Calculated properties

Crystal & Case & Functional & Remark & Result \\
\hline
the aqueous cleavage of the Sn-O bond of Sn(OH)3-OSn(OH)2CH3 (a cluster model of a tin-oxo resist) by water & 3 further explicit waters, in pure water, hydrolysis & PBE0-D3(BJ)/SMD//B3LYP-D4 & this method missed its lab check; the change with temperature is unreliable; the metal has fewer neighbors than in many solids, so may react far more easily than its film; the metal may hold too few waters; ωB97M-V's barriers on metals are below measured ones; forms with a further bridge, which can be much lower, were left out & log10 of the per-bond transition state theory rate in s⁻¹ at 80 °C in pure H2O 7.5; log10 of the per-bond transition state theory rate in s⁻¹ at 160 °C in pure H2O 8.4 \\
HF-mediated Sn–O bond scission in the SnO$_2$ model cluster Sn(OH)$_3$-OSn(OH)$_3$ in water & no further explicit waters, etchant at 1 mol/L, a path on which the metal first binds the new group & PBE0-D3(BJ)/SMD//B3LYP-D4 & this method missed its lab check; the change with temperature is unreliable; the metal has fewer neighbors than in many solids, so may react far more easily than its film; the metal may hold too few waters; ωB97M-V's barriers on metals are below measured ones; forms with a further bridge, which can be much lower, were left out & log10 of the per-bond transition state theory rate in s⁻¹ at 80 °C in 1 M etchant 4.0 \\
aqueous cleavage of the Ti-N bond of Ti(OOH)(OH)2-NHTi(OH)3 (a cluster model of titanium nitride in peroxide) by HO2⁻ (keeping its O-O bond) & 3 further explicit waters, etchant at 1 mol/L, a path on which the metal first binds the new group & PBE0-D3(BJ)/SMD//B3LYP-D4 & this method missed its lab check; the change with temperature is unreliable; the metal has fewer neighbors than in many solids, so may react far more easily than its film; the metal may hold too few waters; ωB97M-V's barriers on metals are below measured ones; forms with a further bridge, which can be much lower, were left out & log10 of the per-bond transition state theory rate in s⁻¹ at 80 °C in 1 M etchant 6.6 \\
aqueous cleavage of the Si-F bond of SiF3-F by HO2⁻ (keeping its O-O bond) & 3 further explicit waters, etchant at 1 mol/L, associative path & DLPNO-CCSD(T)/CBS//B3LYP-D4 plus ωB97M-V/SMD solvation & this method missed its lab check; the change with temperature is unreliable & log10 of the per-bond transition state theory rate in s⁻¹ at 80 °C in 1 M etchant 1.3 \\